{"formula": "low-density non-crystalline InGaZnO4 (mass density 4.75 g/cm³)", "case": "In atom (with a share of the trapped electrons; neighbours O at 2.14, 2.18, 2.19 and 2.19 Å; nearest metal Ga at 2.64 Å; 2.55 Å from the defect) at an O vacancy holding one H (charge -1; as H on metal; the missing O was bonded to 1 In, 1 Ga and 2 Zn; nearest metals Zn at 1.7 Å, Ga at 2.0 Å, Zn at 2.3 Å, In at 2.5 Å and Zn at 3.2 Å)", "xc": "r2SCAN", "remark": "such values missed their lab check, which had only other elements; a learned potential made the glass; it may ionize in a larger cell; metals trap two of the electrons, and in HSE06 such forms are almost never as stable as charge +1", "¹¹⁵In nuclear quadrupole coupling constant (C_Q) [MHz]": -226, "asymmetry parameter η of the electric field gradient tensor": 0.53}